Calculated properties

Crystal, Space group, Case, Theory, Remark, Isotropic component of the ¹⁷⁷Hf hyperfine tensor [MHz], Dipolar ¹⁷⁷Hf hyperfine coupling constant T (A∥ = a_iso + 2T) [MHz]
beta-trisilicon tetranitride, -, "P(Si)-Hf(Si) associate, charge 0, spin 1/2, about C1 symmetry, nucleus: Hf with 5 N at 1.99 to 2.71 Å, part of the defect and with the most spin", DD-PBE0 on HSE06 geometries, "hardly checked against measurements for such a metal; this charge is never the stable one; the orbital term is left out, and may be large; the isotropic part lacks core polarization", 54.0, 16.6
monoclinic hafnium(IV) oxide, -, "Sc(Hf)-Nb(Hf) associate, charge +1, spin 1/2, about C1 symmetry, nucleus: Hf with 7 O at 2.05 to 2.23 Å, 2.23 Å from the atom with the most spin", HSE06 hybrid DFT, the isotropic part lacks core polarization, -15.8, -0.61
HfZrO4, Pc, "Mg on Hf's site next to Si on Hf's site, polar orthorhombic phase, Hf and Zr in alternate (001) planes, charge -1, spin 1/2, about C1 symmetry, nucleus: Hf with 7 O at 2.08 to 2.22 Å, 3.51 Å from the atom with the most spin", HSE06 hybrid DFT, this charge is never the stable one; the isotropic part lacks core polarization, -6.93, 0.19
HfSiO4, I41/amd, "Si on Hf's site next to Y on Hf's site, charge 0, spin 1/2, about Cs symmetry, nucleus: Hf with 8 O at 2.11 to 2.29 Å, 4.64 Å from the atom with the most spin", PBEsol on HSE06 geometries, "a lower, rearranged state exists; the isotropic part lacks core polarization", -1.47, -0.05
theta-aluminum(III) oxide, C2/m, "H(i)-Hf(Al) associate, charge +1, spin 1/2, on the Al site with 6 O at a mean 1.93 Å, about Cs symmetry, nucleus: Hf with 6 O at 2.02 to 2.22 Å and 1 H at 2.48 Å, part of the defect, 2.48 Å from the atom with the most spin", HSE06 hybrid DFT, "hardly checked against measurements for such a metal; this charge is never the stable one; the orbital term is left out, and may be large; the isotropic part lacks core polarization", 124, 7.47